Simulation summary

According to transition-state theory on rev-vdW-DF2//r2SCAN+rVV10 (no better than guessing on published processes), the initial uptake of tris(tert-butoxy)(hydroxy)silane with no inhibitor on clean Cu(111) surface versus an a-SiO$_{2}$ surface with 4.1 OH groups per nm² (P$_{prec}$ = 10 Pa) (remark: this method missed its lab check on sticking probabilities; first steps on ideal surfaces, not a film's selectivity; one patch of a glass that a learned potential made; the limits are for a further step that takes 1 s or no time; the slab has a lower form; this approach missed its lab check on selectivity) has a lower limit of log10 of the uptake-rate ratio Cu(111)/SiO$_{2}$ at 150 °C of -4.5, a lower limit of log10 of the uptake-rate ratio Cu(111)/SiO$_{2}$ at 250 °C of 0.8, a lower limit of log10 of the uptake-rate ratio Cu(111)/SiO$_{2}$ at 350 °C of 0.9, an upper bound on log10 of the uptake-rate ratio, Cu(111) to SiO$_{2}$, at 150 °C of 1.0, an upper bound on log10 of the uptake-rate ratio, Cu(111) to SiO$_{2}$, at 250 °C of 3.1 and an upper bound on log10 of the uptake-rate ratio, Cu(111) to SiO$_{2}$, at 350 °C of 2.9.